Simulation summary

Sc₆Co₈Ni₈Si₇ in Fm3̄m by DFT-r2SCAN -> formation energy -0.6 eV/atom
D019 Fe3Ge in P63/mmc, (11-20) surface by DFT-r2SCAN -> work function 4.2 eV